Simulation summary

When Sr2WTiO6 (C2/m, monoclinic) (-2.4% uniaxial deformation along [100]) is calculated with HISS, the theoretical band gap is 0.00 eV.
We ran AM05+SOC on MnHg3Se4 (P-43m) (+1% biaxial strain in the (111) plane, other dimensions held) and found that its magnetic moment is 0.62 μB/atom.
We ran MVS on Zr3In2 (R-3m, rhombohedral) (at p = 2 GPa) and found that its theoretical band gap is 0.00 eV.
When ZrV2SnSe8 (P-3m1, trigonal) (spin-paired calculation) is calculated with r²SCAN-L, the density of states within about 0.4 eV of the Fermi level is 0.619 states/eV per atom.
We ran r²SCAN+rVV10 on SnClI (Pnma) and found that its longest distance from Sn to its first shell of neighbours is 3.077 Å.
When Ga6AsP5 (C222, orthorhombic) (+0.8% uniaxial deformation along [010]) is calculated with HSE06, the theoretical band gap is 2.15 eV.
We ran v2-sregTM on CuBC4N4 (P-43m, cubic) and found that its electron effective mass is 2.55 m_e.
We ran PBEsol on ordered Ta0.5Nb0.5Co2 (P63mc, hexagonal) (spin-paired calculation) and found that its theoretical band gap is 0.00 eV.